Calculated properties

Hf2 O6 Ti1 (space group P4₂/mnm) by r²SCAN -> static dielectric constant κ 50
Ba3 Hf2 O9 Ti1 (space group P-3m1) by r²SCAN -> static dielectric constant κ 64
Cu1 Se7 Si1 Y3 (space group P6₃) by r²SCAN -> static dielectric constant κ 16
Ba2 La1 O8 Ta1 Zn2 (space group P4/mmm) by r²SCAN -> static dielectric constant κ 97